Calculated properties

Hf–N hydrolysis step in wet etching of surface-oxidized hafnium nitride by pure water (Hf(OH)$_{3}$-NHHf(OH)$_{3}$ cluster), hydrolytic cleavage in neat water with 3 additional explicit waters
functional: r2SCAN-D4/SMD//B3LYP-D4
remark: this method missed its lab check; the metal has fewer neighbors than in many solids, so may react far more easily than its film; the metal may hold too few waters; ωB97M-V's barriers on metals are below measured ones; forms with a further bridge, which can be much lower, were left out
Gibbs free energy of activation ΔG‡ at 25 °C for the greatest climb from the reactants or any previously reached minimum: 61.0 kJ/mol
log₁₀(k$_{TST}$/s⁻¹) per bond (pure H₂O, 25 °C): 2.1

the aqueous cleavage of the Si-Ge bond of Si(OH)3-Ge(SiH3)3 (a cluster model of SiGe) by HF2⁻, 3 further explicit waters, etchant at 1 mol/L, associative path
functional: LC-ωPBE-D3(BJ)/SMD//B3LYP-D4
remark: this method missed its lab check; ωB97M-V's barriers for Ge and SiGe are far above those from measured etch rates
Gibbs free energy of activation ΔG‡ at 25 °C for the greatest climb from the reactants or any previously reached minimum: 55.4 kJ/mol
log10 k (Eyring, per bond, k in s⁻¹, 25 °C, 1 M etchant): 3.1